formula; space group; functional; field gradient Vzz (Ba) [×10²¹ V/m²]; field gradient's asymmetry (Ba); quadrupole coupling size (Ba) [MHz]; highest NQR line (Ba) [MHz]; field gradient Vzz (Cu) [×10²¹ V/m²]; field gradient's asymmetry (Cu)
BaCu4TiO(PO4)4; P4/nmm; r2SCAN+U; -6.97; 0.00; 39.8; 19.9; -13.1; 0.02